Simulation summary

## CuAu-ordered Ga2AsSb in No. 115, -2.4% biaxial strain parallel to (001)
PBEsol results
E(ε) − E(0): 9.697 meV/atom
avg. in-plane stress (+ = tension): -2.532 GPa